Simulation summary

[r2SCAN+rVV10] triclinic Cu2Ge2MoTe5 in P-1: maximum local moment m_max = 1.31 μ_B, μ0M = 0.00 T, unsigned degree of spin polarisation at EF = 0.00 %, energy gain of the FM state over the most stable alternative spin configuration = -40 meV per magnetic atom
[r2SCAN] cubic CaIn in Pm-3m: E_f = -0.6 eV per atom
[PBEsol] cubic AlCo2S4 in Fd-3m: E_f = -0.7 eV per atom
[r2SCAN+U] orthorhombic F5IrTi in Cmmm: ρ = 4.60 g/cm3, decomposition energy (negative if stable) = 103 meV/atom, density of states at the Fermi energy = 0.13 per eV per atom
[r2SCAN+rVV10] orthorhombic Ga2LaP3 in Imm2: volume = 23 Å³ per atom
[r2SCAN+rVV10] rhombohedral AlBCoCrSe6 in R3: ρ = 5.57 g/cm3, decomposition energy (negative if stable) = 74 meV/atom, cohesive energy = 4.05 eV per atom, density of states at the Fermi energy = 0.25 per eV per atom
[r2SCAN+rVV10] monoclinic Cu3P2V in P2_1: volume = 13 Å³ per atom
[r2SCAN+U+rVV10] monoclinic AsInMnO5 in P2_1/c: ρ = 5.34 g/cm3, decomposition energy (negative if stable) = 7 meV/atom